Simulation summary

With HSE06 hybrid DFT, we obtain for an O vacancy with added H near the interface of monoclinic HfO2(001) on amorphous SiO2 (defect depth 0.8 Å from interface 2, host m-HfO2) (remark: one site in one model; the passivant doesn't stay bonded at the defect; includes a wider rearrangement of the stack; its depth differs with its charge; this method missed its lab check) a trap energy above the monoclinic HfO2 valence band, +3/+1 transition of 3.01 eV.